Simulation summary

Formula & Symmetry & System & Functional & S (n$_e$ = 10¹⁹ cm⁻³, T = 300 K, constant τ) [μV K⁻¹] & Electron conductivity effective mass at room temperature and a carrier concentration of 10¹⁹ cm⁻³ [mₑ] & N$_v$*K* for 10¹⁹ electrons/cm³ at room temperature & Maximum n-type power factor at room temperature (τ = 10 fs) [μW/(cm K²)] & n-type PF_max (best axis, 300 K, τ = 10 fs) [μW/(cm K²)] & n-type PF_best/PF_worst at room temperature and the optimal doping for the best axis \\
\hline
La$_3$GaO$_6$ & Cmc2$_1$ & temperature: 300, bands: hse06, doping: 19 & Boltzmann transport at a constant relaxation time (r²SCAN's bands fitted to HSE06's, with spin-orbit coupling) & -225 & 0.59 & 0.9 & 2.9 & 3.5 & 1.6 \\